Calculated properties

formula	symmetry	method	result
Zr6FeAl2	P-62m	r2SCAN	crystal density 5.98 g/cm3; energy relative to the most stable decomposition products 40 meV per atom; cohesive energy Ec 5.38 eV per atom; DOS at EF 0.98 per eV per atom
tetragonal Cl6Cs2LiMn	I4/mmm, no. 139	r2SCAN+U+rVV10	crystal density 3.48 g/cm3; energy relative to the most stable decomposition products 13 meV per atom
triclinic Al2Mo7O18V3	P1, no. 1	r2SCAN	crystal density 6.29 g/cm3; energy relative to the most stable decomposition products 74 meV per atom; cohesive energy Ec 5.97 eV per atom; DOS at EF 0.13 per eV per atom
tetragonal I6LiRb2Sc	I4/m, no. 87	r2SCAN+rVV10	crystal density 4.29 g/cm3; cohesive energy Ec 3.16 eV per atom
orthorhombic CaCl4Cs2	Pbam, no. 55	r2SCAN+rVV10	crystal density 3.06 g/cm3; energy relative to the most stable decomposition products 49 meV per atom; cohesive energy Ec 3.83 eV per atom
rhombohedral Li4PrSb3Zn	R3m, no. 160	r2SCAN	crystal density 4.83 g/cm3; energy relative to the most stable decomposition products 26 meV per atom
monoclinic CoLi2O3	C2/m, no. 12	r2SCAN+U	crystal density 4.20 g/cm3; energy relative to the most stable decomposition products -10 meV per atom
rhombohedral Cs3Sb7	R-3, no. 148	r2SCAN+rVV10	crystal density 4.73 g/cm3; energy relative to the most stable decomposition products 47 meV per atom; cohesive energy Ec 2.55 eV per atom
orthorhombic Ca2Ni2O5	Pbam, no. 55	r2SCAN+U	crystal density 4.60 g/cm3; energy relative to the most stable decomposition products 96 meV per atom; DOS at EF 0.25 per eV per atom
monoclinic AlBr2LiSe	Cc, no. 9	r2SCAN	crystal density 3.28 g/cm3; cohesive energy Ec 3.44 eV per atom
monoclinic GeTe2Tl	C2/c, no. 15	r2SCAN+rVV10	crystal density 7.17 g/cm3; energy relative to the most stable decomposition products 16 meV per atom; cohesive energy Ec 3.04 eV per atom; DOS at EF 0.26 per eV per atom
monoclinic CuFeMnTe3	Cc, no. 9	r2SCAN	crystal density 5.50 g/cm3; energy relative to the most stable decomposition products 83 meV per atom; cohesive energy Ec 3.32 eV per atom